DFT results

Crystal  Space group  Theory  Largest atomic magnetic moment [Bohr magnetons]  Volume magnetization μ0M [T]  Energy gain of the FM state over the most stable alternative spin configuration [meV per magnetic atom]
vanadium antimonate  #109  r2SCAN+U  1.53  0.35  2
MgMn4S5  #166  r2SCAN  4.34  0.00  -92